Compound  Symmetry  Functional  Remark  Elastic Debye temperature θ_D [K]
PtLaGe2  Cmcm  DFT-PBEsol  -  266.6
In2Ba3As4  C2/m  DFT-PBEsol  -  181.5
Sn4Au3  C2/m  DFT-r2SCAN  -  144.8
NiYP2  I-4m2  DFT-PBEsol  -  524.0
HgSn2O2Cl2  C2/m  DFT-r2SCAN  -  148.5
MnWTa2  Pmma  DFT-HSE06  -  359.5
GaAl4As5  I-4m2  PET-OMAD-S (machine-learned potential)  -  352.5
W2SiC  Pmm2  DFT-r2SCAN  -  402.6
Sn2Ag8Mg  C2/m  DFT-PBEsol  -  198.7
Na5CuN2  I4/mmm  MACE-MPA-0 (machine-learned potential)  -  337.7
GaZn3Y4  R-3m  DFT-PBEsol  -  302.5
ordered In0.4Ga0.6As0.6Sb0.4  Cm  PET-OMat-S (machine-learned potential)  -  246.1
Ca2Pd5PtAl4  Cmmm  DFT-PBEsol  -  375.4
Al2AgNaSe4  I-4  MACE-MPA-0+D3(BJ) (machine-learned potential)  -  164.0
Ag3Al2GaS6  P31m  vdW-DF3-opt2  -  313.3
Sb3As5Te6  Pm  MACE-MPA-0 (machine-learned potential)  -  178.6
In2Au3Sb  Cmcm  DFT-PBEsol  -  159.7
CrZr3O  Cmcm  DFT-r2SCAN  -  433.9
LiCuGa2Se4  I-42m  DFT-r2SCAN  -  270.6
ordered Tl2CSe2.5S0.5  P1  PET-OMat-S (machine-learned potential)  doubtful: it relaxed to a cell whose proportions differ from the given one's by over 8%  73.36
Ta5Mo3  C2/m  DFT-PBEsol  -  311.3
Sc3Li5  Cmmm  DFT-HSE06  -  303.4
MgCdS2  Cm  DFT-r2SCAN  -  272.4
Cu5AgO2  Cm  MACE-MPA-0 (machine-learned potential)  -  240.8
LiCdPSe4  I-4  DFT-PBEsol  -  155.4
ZrGe3O8  P2  DFT-PBEsol  -  551.5
GaY3O  Cmcm  DFT-PBEsol  -  362.0
LaPdGe2  Cmcm  DFT-PBEsol  -  285.2
GaZn3Sr3  P-1  DFT-PBEsol  -  213.2
CuCo2Mo  I4/mmm  DFT-HSE06  -  481.5
Pb6S2SeTe3  C2/m  DFT-PBEsol  -  199.4
GaPt2Sc2  Immm  DFT-PBEsol  -  265.9